Within rev-vdW-DF2, SiH2Cl2 adsorbed on Si-terminated TaSi2(10-12) precovered with 9.2 Cl per nm² (1.53 nm² cell) (remark: the surface itself rearranges; the layer rearranges into a lower form than its reference; it may split as it lands; may include a further rebuilding of the surface; the layer is metastable) is found to have a Cl-Si bond length within the adsorbate of 2.06 Å and a Si-H bond length within the adsorbate of 1.48 Å.

SiHCl3 on Si-terminated NiSi2(111) with a preadsorbed PF3 density of 1.7 × 10¹⁴ cm⁻² (1.15 nm² of surface per periodic cell) was studied in rev-vdW-DF2, where its Cl-Si bond length within the adsorbate equals 2.05 Å and its Si-H bond length within the adsorbate equals 1.48 Å.

Within rev-vdW-DF2, Si2Cl6 on Si-precovered (3.9 nm⁻²), Si-terminated NbSi2(10-12) (1.53 nm² of surface per periodic cell) (remark: the search may have missed a lower arrangement of the layer) is found to have a Cl-Si bond length within the adsorbate of 2.06 Å and a Si-Si bond length within the adsorbate of 2.37 Å.